Simulation summary

## amorphous HfO2 with 6.7 OH per nm², reaction [C6H4FN]H* + Hf(NMe2)4 → [C6H4FN]Hf(NMe2)3* + HNMe2 (Hf(NMe2)4 = tetrakis(dimethylamido)hafnium) at a full inhibitor layer of FC6H4NH2 (bound by FC6H4NH2 + OH* → C6H5NF* + H2O; 3.3 per nm²), 1.19 nm² cell, gas at 10 Pa
transition-state theory on r²SCAN+rVV10 results
remark: not checked against measurements; an unconfirmed saddle; one patch of a glass that a learned potential made; other bonds change too; with estimated vibrations
log10 of the net rate per site in s⁻¹, ignoring competing reactions (150 °C): -12.1
log10 of the net rate per site in s⁻¹, ignoring competing reactions (250 °C): -11.2
log10 of the net rate per site in s⁻¹, ignoring competing reactions (350 °C): -10.6